Formula & Space group & System & Theory & Remark & Electron effective mass [m₀] \\
\hline
C14H14N4O4 & P-1 & (001) in-plane biaxial strain of +3% & rVV10 & doubtful & 3.12 \\
CuGeF6 & P-1 & - & DFT-PBEsol & doubtful: the gap is so narrow that the bands may be inverted & 5.21 \\
Mg2Cd3Se4Te & Imm2 & - & WC & - & 0.11 \\
AgMg2F5 & Cmcm & - & vdW-DF2 & - & 0.57 \\